Compound & Case & Functional & Remark & Initial-state Zn 1s core-level binding energy shift relative to the Zn average in the defect-free film [eV] & Defect-induced initial-state shift in the Zn 1s binding energy of the same atom [eV] \\
\hline
amorphous InGaZnO4 (cooled at 270 K/ps) & Zn atom (bonded to 4 O; 2.39 Å from the defect) at an O vacancy (charge +2; the missing O was bonded to 1 In, 1 Ga and 1 Zn; nearest metals Ga at 1.7 Å, Zn at 2.4 Å, In at 2.9 Å, Zn at 3.1 Å and In at 3.6 Å) & r²SCAN & not checked against measurements; a learned potential made the glass; the structure isn't a minimum in HSE06; without the cell's charged background, about 0.2 eV higher per unit of positive charge; with the core hole its sign may differ & 0.80 & 0.80 \\